According to DFT (r2SCAN), Au5Mg [Cmmm, orthorhombic] has a net magnetic moment μ of 0.00 μB per atom.

At the DFT-PBEsol level, calcium diantimonide (CaSb2) [Cmcm, orthorhombic] shows an E_form of -0.67 eV per atom.